## platinum diselenide (PtSe2), sheet
HSE06 hybrid DFT results
ionization potential: 6.1 eV

## PbSe, sheet
r2SCAN meta-GGA results
remark: doubtful
ionization potential: 6.7 eV